MgZn6Ga2 in Immm by DFT (r2SCAN) => average Bader charge of Mg 1.57 e, average Bader charge of Zn -0.26 e, average Bader charge of Ga -0.01 e
rhombohedral Na4MnPu3S8 in R-3m, #166 by DFT (r2SCAN) => average Bader charge of Na 0.86 e, average Bader charge of Mn 1.30 e, average Bader charge of Pu 1.88 e, average Bader charge of S -1.30 e
orthorhombic Zr3NiRh2 in Cmmm, #65 by DFT (r2SCAN) => average Bader charge of Zr 1.50 e, average Bader charge of Ni -1.25 e, average Bader charge of Rh -1.63 e
tetragonal SrPbSe2 in P4/mmm, #123 by r2SCAN+rVV10 => average Bader charge of Sr 1.51 e, average Bader charge of Pb 0.93 e, average Bader charge of Se -1.22 e
MgSn3Br8 in C222 by r2SCAN+rVV10 => average Bader charge of Mg 1.71 e, average Bader charge of Sn 1.19 e, average Bader charge of Br -0.66 e
monoclinic Al2SnBr8 in C2/m, #12 by r2SCAN+rVV10 => average Bader charge of Al 2.36 e, average Bader charge of Sn 1.22 e, average Bader charge of Br -0.74 e
CdI2-type cobalt dioxide by r2SCAN+U+rVV10 => average Bader charge of Co 1.68 e, average Bader charge of O -0.84 e
trigonal SrYbZn2O2S2 in P3m1, #156 by DFT (r2SCAN) => average Bader charge of Sr 1.55 e, average Bader charge of Yb 1.63 e, average Bader charge of Zn 1.01 e, average Bader charge of O -1.42 e, average Bader charge of S -1.19 e
orthorhombic La3Ru2Sn2 in Immm, #71 by DFT (r2SCAN) => average Bader charge of La 1.38 e, average Bader charge of Ru -1.01 e, average Bader charge of Sn -1.06 e
rhombohedral RbLuO2 in R-3m, #166 by DFT (r2SCAN) => average Bader charge of Rb 0.81 e, average Bader charge of Lu 2.14 e, average Bader charge of O -1.48 e
6H-BaCrO3 in P63/mmc by r2SCAN+U => average Bader charge of Ba 1.60 e, average Bader charge of Cr 2.02 e, average Bader charge of O -1.21 e
triclinic In2Ti3S6 in P-1, #2 by DFT (r2SCAN) => average Bader charge of In 0.72 e, average Bader charge of Ti 1.77 e, average Bader charge of S -1.12 e